Simulation summary

crystal	case	functional	remark	ΔE‡ (relative to the separated gas molecule and glass) [eV]	activation energy relative to the molecule's lowest-energy state next to the bond [eV]
porous OSG low-k dielectric (SiCOH) with Si:CH3 = 3:2 (represented by Si27C18O45H54)	reaction Si-O + CH3OH → Si-OCH3 + H-O of one molecule with one Si-O bond, breaking one 1.61 Å bond, chosen for its low saddle-point energy, between an attacked Si with 4 O ligands and a leaving O linking 2 Si at an angle of 148°	r2SCAN+rVV10	barely checked against measurements; the glass is a bond-switching model; probably about 0.2 eV too low, to judge by coupled cluster on molecules	0.73	1.10